Calculated properties

Au4AlGe (C2/c) by DFT (r2SCAN) → states at Fermi level with spin-orbit coupling 0.34 per eV per atom
tetragonal BaAu₄Al₄ (P4₂/nmc, no. 137) by DFT (r2SCAN) → states at Fermi level with spin-orbit coupling 0.40 per eV per atom
tetragonal La₂Ni₃PtSi₄ (P4̄m2, no. 115) by DFT (r2SCAN) → states at Fermi level with spin-orbit coupling 0.57 per eV per atom, cohesive energy with spin-orbit coupling 5.39 eV/atom
monoclinic Na₂CrNpSe₄ (P2/m, no. 10) by DFT (r2SCAN) → states at Fermi level with spin-orbit coupling 0.25 per eV per atom